[PBEsol ΔSCF on r2SCAN+rVV10 geometries] 0.25 ML O(hcp)/Ru(0001)-(2×2), Cl atom (bonded to Hf, and to Ru of the surface; one of 2 alike) of intact adsorbed HfCp2Cl2, adsorbate coverage of 0.99 per nm² (remark: its lab check passed, but had no case like this): Cl 2p3/2 core-level binding energy (CLBE, Fermi-level reference, aligned to one measured peak) = 198.45 eV